Simulation summary

* Ir₂Pd₂CoNi₃Si₄ (Fmm2, orthorhombic): DFT-PBEsol bulk modulus 238 GPa
* Co₃CuNi₄ (P2/m, monoclinic): SevenNet-l3i5 (machine-learned potential) bulk modulus 209 GPa
* Zr₃Ni₄SiGe₃ (Imm2, orthorhombic): MACE-MPA-0 (machine-learned potential) bulk modulus 159 GPa
* double perovskite Ca₂AlTaO₆: SevenNet-l3i5 (machine-learned potential) bulk modulus 178 GPa
* AgCdHgBSe₄ (I4̄, tetragonal): DFT-r2SCAN bulk modulus 61 GPa
* Sc3ZnGa3Ge2 (P-62m): DFT-PBEsol bulk modulus 91 GPa
* RbTlIn2I4 (P2/m): optB88-vdW bulk modulus 15 GPa
* trirutile ZnTa₂O₆: SevenNet-0 (machine-learned potential) bulk modulus 182 GPa
* Sc4BBr3Cl2 (C2/m): MACE-MPA-0 (machine-learned potential) bulk modulus 28 GPa
* MnNi₅ (P6̄2m, hexagonal): DFT-PBEsol bulk modulus 201 GPa
* Ca2ZnNAs (P21/m): PET-MAD-S 1.6 (machine-learned potential) bulk modulus 63 GPa
* Y2Ni4GeAs3 (P-4m2): DFT-HSE06 bulk modulus 134 GPa
* PdGe₃P₂ (P1, triclinic): PET-MAD-S 1.6 (machine-learned potential) bulk modulus 90 GPa
* In₄SbSe₃ (I4/mmm, tetragonal): DFT-PBEsol bulk modulus 59 GPa
* Au₂Cu₁₃ (P1̄, triclinic): DFT-PBEsol bulk modulus 168 GPa
* BaZn₂Al₅ (Immm, orthorhombic): PET-MAD-S 1.6 (machine-learned potential) bulk modulus 63 GPa
* Pt₂Ni₂CuRu₃ (I4mm, tetragonal): DFT-PBEsol bulk modulus 271 GPa
* Sc8C2N3 (C2/m): PET-OMAD-S (machine-learned potential) bulk modulus 110 GPa
* Ba₄Au₃ (R3̄m, rhombohedral): PET-OMat-S (machine-learned potential) bulk modulus 23 GPa
* Y₃GeC (Pm3̄m, cubic): DFT-r2SCAN bulk modulus 88 GPa
* Nb₂ZrCr (Cmmm, orthorhombic): DFT-PBEsol bulk modulus 156 GPa
* Ba₂Sr₂Ga₁₂AlIn₃ (I4mm, tetragonal): PET-OMat-S (machine-learned potential) bulk modulus 43 GPa
* WPd4 (I4/m): PET-OMat-S (machine-learned potential) bulk modulus 202 GPa
* GaAl₆N₇ (Imm2, orthorhombic): DFT-PBEsol bulk modulus 200 GPa
* K₂ICl (P4/mmm, tetragonal): PET-OMAD-S (machine-learned potential) bulk modulus 15 GPa
* Ag₂BiSbSe₄ (Imma, orthorhombic): PET-MAD-S 1.6 (machine-learned potential) bulk modulus 59 GPa
* CoPtNiAl (R3m, rhombohedral): MACE-MPA-0 (machine-learned potential) bulk modulus 188 GPa
* RbCdSbCl₆ (P312, trigonal): DFT-PBEsol bulk modulus 14 GPa
* Sc₃MnS₄ (Pm3̄m, cubic): DFT-r2SCAN bulk modulus 101 GPa
* Ba₂SrAlO (P4/mmm, tetragonal): DFT-PBEsol bulk modulus 38 GPa
* Ti₂Co₂Pd (P4/mbm, tetragonal): EAM (force field) bulk modulus 134 GPa
* Mn₈Co (I4/mmm, tetragonal): MACE-MPA-0 (machine-learned potential) (remark: not the ground state) bulk modulus 127 GPa